Computed values

Formula, Method, Remark, Thermochemical threshold at 0 K [eV]
reaction BH2Br(g) + e⁻ → BHBr⁻(g) + H(g), CCSD(T)//ωB97X-D3(BJ), not checked against measurements, 3.47
the gas-phase dissociative ionization e⁻ + SbCl2(SMe) → SbCl2 + SMe⁺ + 2 e⁻, CCSD(T)//ωB97X-D3(BJ), not checked against measurements, 11.75
the gas-phase dissociative ionization e⁻ + BMeBr → BMe + Br⁺ + 2 e⁻, ωB97M-V//ωB97X-D3(BJ), not checked against measurements, 14.83
electron ionization of gaseous BH3(OH2) with neutral loss of BH3 to leave H2O⁺ and 2 free electrons, r2SCAN-D4//ωB97X-D3(BJ), not checked against measurements, 12.90